- alpha-quartz SiO$_2$ (No. 154), tin–tin complex ($\mathrm{Sn_{Si}}$–$\mathrm{Sn_{Si}}$), charge -1, spin 1/2, about C1 symmetry, nucleus: O with 1 Si at 1.60 Å and 1 Sn at 1.97 Å, 3.86 Å from the atom with the most spin: hybrid DFT (HSE06) (remark: a lower, rearranged state exists) isotropic ¹⁷O hyperfine coupling a -75.3 MHz, axial ¹⁷O hyperfine coupling b (A∥ = a + 2b) -14.6 MHz, quadrupole coupling eQVzz/h of ¹⁷O -4.84 MHz, field-gradient asymmetry η 0.70, net spin on the atom (in its Voronoi cell) 0.095 electrons, net s spin on the atom (in its PAW sphere) 0.009 electrons